Simulation summary

We ran HSE06@PBE on wurtzite magnesium oxide and found that its theoretical band gap is 5.07 eV. Experimentally, MgO (Fm-3m) has a band gap of 7.8 eV (direct). We ran GGA-PBE on Y2PtZn in P4/mmm ((001) biaxial strain, ε = +1%) and found that its theoretical band gap is 0.00 eV. When Cd6Se5Te in P3m1 is calculated with r²SCAN, the theoretical band gap is 0.50 eV. When zinc-blende GaAs in F-43m is calculated with GW (G0W0 from PBE), the theoretical band gap is 1.35 eV. Measurements on it find a band gap of 1.43 eV (bulk). When Ga2Al2Se3S in P3m1 (under 1.5 GPa) is calculated with PBE+D3(BJ), the theoretical band gap is 0.89 eV. When PbSiP2 in P3m1 (under 2 GPa) is calculated with r2SCAN+rVV10, the theoretical band gap is 0.29 eV. We ran r²SCAN on a two-dimensional (2D) nanosheet of SbGaSe2Te (biaxial in-plane strain ε = -0.5%) and found that its theoretical band gap is 0.18 eV. We ran TASK on SiGe in Pmna and found that its theoretical band gap is 0.97 eV. Experiment gives Si0.5Ge0.5 (alloy, amorphous) an optical gap of 1.43 eV (film, hydrogenated a-Si,Ge:H, about 50 at.% Ge, magnetron sputtered, Tauc plot).